Simulation summary

[r2SCAN] amorphous In-Ga-Zn-O (In:Ga:Zn = 3:1:1), In atom (bonded to 5 O; to 6 O without the defect; 2.65 Å from the defect) at an O vacancy (charge +2; the missing O was bonded to 4 In; nearest metals In at 2.2 Å, In at 2.5 Å, In at 2.6 Å, In at 2.7 Å and In at 3.1 Å) (remark: not checked against measurements; a learned potential made the glass; without the cell's charged background, about 0.2 eV higher per unit of positive charge; with the core hole its sign may differ): initial-state ΔBE(In 1s) vs. the In mean in the defect-free film = 0.28 eV, initial-state In 1s core-level binding energy shift relative to the same atom in the defect-free structure = 0.04 eV
[r2SCAN on HSE06 geometries] wurtzite GaN (P63mc), Li on Ga's site next to P on N's site, charge +1, spin 1/2, about C1 symmetry, nucleus: Ga with 4 N at 1.93 to 1.99 Å, 3.01 Å from the atom with the most spin (remark: this charge is never the stable one; rough, as it's sensitive to the k-mesh; the isotropic part lacks core polarization; in a test radical the isotropic part was over 25% off the all-electron value): ⁶⁹Ga isotropic hyperfine coupling = 23.7 MHz, ⁶⁹Ga anisotropic hyperfine parameter b (A∥ = a + 2b) = 2.02 MHz
[r2SCAN+rVV10] α-cristobalite SiO2(101) slab bearing 4.9 single silanols (≡Si-OH) per square nanometer of surface, band of the torsion of OH bonded to Hf (one mode per cell) at the reacting site before the step Hf-O-H* + GaMe3 → Hf-O-GaMe2* + CH4 (earlier: HfCl4 binds at O-H and loses Cl as HCl, then H2O replaces the grafted group's Cl with OH, releasing HCl (three times)), in-plane cell area of 1.6 nm² (remark: less sure, as it couples to atoms that were held): relative contribution of the named vibration to the band = 76 %
[HSE06 on r2SCAN+rVV10 geometries] 2H-MoTe2 (P63/mmc) with F on 6.25% of the Te sites (1.6×10²¹ cm⁻³), bulk layered crystal, periodic array of neutral dopants, at the undoped r2SCAN+rVV10 lattice, site symmetry 3m, no spin-orbit coupling (remark: not checked against measurements): calculated energy gap of the pure host crystal = 1.180 eV